{"formula": "hexagonal La2O3", "sg": "P-3m1", "case": "Sr–N complex (Sr(La)–N(O)), charge +3, spin 1/2, on the O site with 4 La at a mean 2.39 Å, about C1 symmetry, nucleus: La with 7 O at 2.34 to 2.78 Å, 3.78 Å from the atom with the most spin, mean of 2 alike", "xc": "PBEsol on HSE06 geometries", "remark": "the isotropic part lacks core polarization", "¹³⁹La Fermi contact hyperfine coupling [MHz]": 15.9, "anisotropic ¹³⁹La hyperfine coupling constant b (A∥ = a + 2b) [MHz]": 3.20}